Simulation summary

- amorphous SiO2 with 4.1 OH per nm², reaction O-H* + MoCl5 → O-MoCl4* + HCl at a full inhibitor layer of 2,2,6,6-tetramethyl-3,5-heptanedione (enol) (bound by Hthd + OH* → C11H19O2* + H2O; 1.4 per nm²), 1.45 nm² cell, gas at 10 Pa: transition-state theory on rev-vdW-DF2//r2SCAN+rVV10 (remark: not checked against measurements; one patch of a glass that a learned potential made; the reference layer relaxed to a lower form; the slab has a lower form; with estimated vibrations) Arrhenius activation energy of the surface reaction starting from the adsorbed state at 400 °C 1.03 eV, log10 of the forward rate constant from the adsorbed state (s⁻¹) at 400 °C 3.5, log10 of the rate constant of the reverse reaction in s⁻¹ at 400 °C 10.3, log10 γ (γ = reaction probability per collision) at 400 °C -9.8
- amorphous Si3N4 surface with 4.3 NH2 nm⁻² and 4.3 NH nm⁻², reaction N-H* + Ru(tmm)(CO)3 → N-Ru(CO)3(tmm·H)* (Ru(tmm)(CO)3 = tricarbonyl(trimethylenemethane)ruthenium), 1.16 nm² periodic slab, gas held at 10 Pa: transition-state theory on HSE06-D3(BJ)//r2SCAN+rVV10 (remark: r2SCAN+rVV10 missed its lab check on sticking probabilities; its edge-sharing tetrahedra may be unusually reactive; one patch of a glass that a learned potential made; the adsorbed and transition states count from slightly different forms of the surface; the reference surface relaxed to a lower form; the saddle may be that of another motion; the slab has a lower form; with estimated vibrations) Arrhenius activation energy of the surface reaction starting from the adsorbed state at 250 °C 1.08 eV, log10 of the forward rate constant from the adsorbed state (s⁻¹) at 250 °C 2.2, log10 of the forward rate per site in s⁻¹ at 250 °C, ignoring the reverse reaction -4.4